DFT results

At the r²SCAN molecular dynamics level, the recoil ejection of SiF from the surface of Si(100)(2×1) with H–Si–Si–H dimers after replacement of H by F to a coverage of 0.8 × 10¹⁴ atoms/cm² (SiF with 3 Si-Si bonds to the surface given 8.685 eV of translational energy straight out along the normal, its Si starting 1.51 Å under the highest atom, single run in a 1.18 nm² cell at 0 K) shows a force pulling the SiF back (at 103.3 fs) of 0.92 eV/Å and a force pulling the SiF back (at 131.8 fs) of 0.49 eV/Å.